Calculated properties

When AlAs3Ba3 (Pnma, orthorhombic) is calculated with r2SCAN+rVV10, the As 4p-band center vs. VBM (occupied states) is -1.30 eV.
When Br6LiPaRb (P-31c, trigonal) is calculated with r2SCAN+rVV10, the Br 4p-band center vs. VBM (occupied states) is -3.35 eV.